* wurtzite indium nitride (P6₃mc): hybrid DFT (HSE06) (remark: the highest of several in any direction) LO(Γ) frequency 611 1/cm [expt.: zone-centre LO phonon 586 cm⁻¹ (wurtzite, 300 K, A1, Raman scattering)]
* rock-salt NbC (Fm-3m): revPBE (remark: the same as its TO mode, since it is a metal in this method) LO(Γ) frequency 508 1/cm
* cubic zinc chromite (Fd3̄m): PBE+U (remark: the highest of several) LO(Γ) frequency 665 1/cm
* delafossite cuprous ferrite (R3̄m): r²SCAN+U (remark: the highest of several in any direction; with PBEsol+U's ε∞) LO(Γ) frequency 672 1/cm
* 1T-platinum disulfide: r²SCAN+D3 (remark: the highest of several in any direction) LO(Γ) frequency 329 1/cm
* Li2GeO3 (Cmc21): DFT (r2SCAN) (remark: the highest of several in any direction) LO(Γ) frequency 922 1/cm
* wurtzite aluminum nitride (P6₃mc): PBE+D3 (remark: the highest of several in any direction) LO(Γ) frequency 903 1/cm [expt.: zone-centre LO phonon 893 cm⁻¹ (wurtzite, A1)]
* alpha-gallium nitride: r²SCANh (remark: the highest of several in any direction) LO(Γ) frequency 756 1/cm [expt.: zone-centre LO phonon 735 cm⁻¹ (wurtzite, 298 K, A1, Raman)]
* beta-triniobium octabromide: r²SCAN+rVV10 (remark: the highest of several in any direction; with HSE06's ε∞) LO(Γ) frequency 302 1/cm
* zircon-type scandium phosphate (I4₁/amd): RPBE (remark: the highest of several in any direction) LO(Γ) frequency 1130 1/cm
* xenotime erbium phosphate: DFT (r2SCAN) (remark: the highest of several in any direction) LO(Γ) frequency 1191 1/cm
* cubic europium(II) fluoride (Fm3̄m): r²SCAN+rVV10 (remark: the same as its TO mode, since it is a metal in this method) LO(Γ) frequency 195 1/cm [expt.: zone-centre LO phonon 347 cm⁻¹ (fluorite, 298 K)]
* orthorhombic neodymium gallate: HSEsol (remark: the highest of several in any direction) LO(Γ) frequency 671 1/cm
* brucite Mg(OH)2 (P-3m1): PBE0 (remark: the highest of several in any direction) LO(Γ) frequency 3920 1/cm
* trigonal bismuth telluroiodide (P3m1): revPBE+D3 (remark: the highest of several in any direction) LO(Γ) frequency 157 1/cm
* bismuthinite (bismuth sulfide) (Pnma): DFT (r2SCAN) (remark: the highest of several in any direction) LO(Γ) frequency 305 1/cm
* 3R-LaCuO₂: B3LYP (remark: the highest of several in any direction) LO(Γ) frequency 681 1/cm
* rhombohedral Sc₃CrO₆ (R3̄): DFT (PBEsol) (remark: the highest of several in any direction) LO(Γ) frequency 709 1/cm
* tetragonal Na3SbS4 (P-421c): DFT (r2SCAN) (remark: the highest of several in any direction) LO(Γ) frequency 402 1/cm
* chalcopyrite cadmium silicon phosphide: DFT-LDA (remark: the highest of several in any direction) LO(Γ) frequency 503 1/cm
* 2H-tungsten diselenide: revPBE+D3 (remark: the highest of several in any direction) LO(Γ) frequency 307 1/cm
* YAG (Y3Al5O12) (Ia-3d): RPBE (remark: the highest of several) LO(Γ) frequency 802 1/cm
* chalcopyrite copper gallium sulfide: r²SCAN0 (remark: the highest of several in any direction) LO(Γ) frequency 410 1/cm
* cubic silver molybdate: revPBE+D3 (remark: D3 may have made this false; the highest of several) LO(Γ) frequency 841 1/cm
* T′-neodymium cuprate: r²SCAN+rVV10 (remark: the highest of several in any direction; with HSE06's ε∞) LO(Γ) frequency 630 1/cm
* orthorhombic yttrium orthoferrite: PBEsol+U, on the crystal relaxed again in that (remark: the highest of several in any direction) LO(Γ) frequency 635 1/cm
* Cs2SO4 (Pnma): HSEsol (remark: the highest of several in any direction) LO(Γ) frequency 1198 1/cm
* monoclinic Ba₂CuTeO₆ (C2/m): r²SCAN+D4 (remark: the highest of several in any direction; with HSE06's ε∞) LO(Γ) frequency 728 1/cm
* ZnWO4 (P2/c): DFT (PBE) (remark: the highest of several in any direction) LO(Γ) frequency 858 1/cm
* double perovskite Ba2MgWO6 (Fm-3m): PBE+U (remark: the highest of several) LO(Γ) frequency 676 1/cm
* spinel zinc ferrite (Fd3̄m): DFT (r2SCAN) (remark: the highest of several; with HSE06's ε∞) LO(Γ) frequency 656 1/cm
* monoclinic potassium hexafluoroyttrate (P2₁/c): DFT (PBEsol) (remark: the highest of several in any direction) LO(Γ) frequency 463 1/cm